First-principles data

compound; space group; system; method; remark; maximum zone-center phonon frequency (no LO-TO splitting) [cm^-1]
monoclinic Na2ZnHfSeS3; Cm; -; r²SCAN; without LO-TO splitting; 362
trigonal KLiZrF6; P312; -; r²SCAN+D3(BJ)-ATM; without LO-TO splitting; 579
orthorhombic WAg3; Pmmm; -; GGA-PBEsol; without LO-TO splitting; 186
tetragonal Tl3Cd2Cl7; I4/mmm; -; HISS+SOC; without LO-TO splitting; 248
WCo3Al2; P4/mmm; +1.5% biaxial strain in the (001) plane, other dimensions held; HSE; without LO-TO splitting; 415
trigonal LaAgCdSb2; P3m1; at p = 2 GPa; PET-OMat-S+D3(BJ) (machine-learned potential); without LO-TO splitting; 154
Ti6SeO5; P-62m; -2% biaxial strain in the (10-10) plane; GFN1-xTB (tight binding); without LO-TO splitting; 373
rhombohedral CoNi3; R-3m; (0001) in-plane biaxial strain of +2.4%; EAM (force field); without LO-TO splitting; 307